First-principles data

We ran HSE06 on Ge3Si7 (#160) ((0001) plane strained biaxially by +0.75%) and found that its lowest optical-branch frequency at the BZ center (negative for an imaginary mode) is 66.57 cm-1.
We ran PET-OMat-S (machine-learned potential) on Ga3Zr4Si5 (#8) and found that its lowest optical-branch frequency at the BZ center (negative for an imaginary mode) is 102.2 cm-1.
We ran PET-OMat-S (machine-learned potential) on InNiAu (#216) (lattice fixed to that of AuAgIn) and found that its lowest optical-branch frequency at the BZ center (negative for an imaginary mode) is 40.98 cm-1.
We ran PBEsol on nickel monophosphide (#63) and found that its lowest optical-branch frequency at the BZ center (negative for an imaginary mode) is 79.80 cm-1.
When Sn3TiSe8 (#10) (uniaxial [100] strain of +1.2%) is calculated with r2SCAN+D3(BJ), the lowest optical-branch frequency at the BZ center (negative for an imaginary mode) is -86.38 cm-1.
We ran PBEsol on LuIrSi3 (I4mm) and found that its lowest optical-branch frequency at the BZ center (negative for an imaginary mode) is 81.35 cm-1.
We ran r²SCAN on LiCd2InS4 (I-42m) and found that its lowest optical-branch frequency at the BZ center (negative for an imaginary mode) is 65.25 cm-1.
We ran GFN1-xTB (tight binding) on SiGe (R-3m) (+2% biaxial strain in the (11-20) plane) and found that its lowest optical-branch frequency at the BZ center (negative for an imaginary mode) is 49.96 cm-1.
We ran HSE06 on Ni3Si (Pm-3m) (+2% uniaxial strain along [110]) and found that its lowest optical-branch frequency at the BZ center (negative for an imaginary mode) is 186.0 cm-1.
When arsenopyrite-type FeAsTe (uniaxial [010] strain of -2%) is calculated with PET-OMat-S (machine-learned potential), the lowest optical-branch frequency at the BZ center (negative for an imaginary mode) is 98.63 cm-1.
We ran HSE06 on MoWTaHf (#47) (lattice fixed to that of TiTaWMo) and found that its lowest optical-branch frequency at the BZ center (negative for an imaginary mode) is 128.4 cm-1.
When C15 V2Ta ((111) plane strained biaxially by +0.8%) is calculated with r²SCAN, the lowest optical-branch frequency at the BZ center (negative for an imaginary mode) is 151.6 cm-1.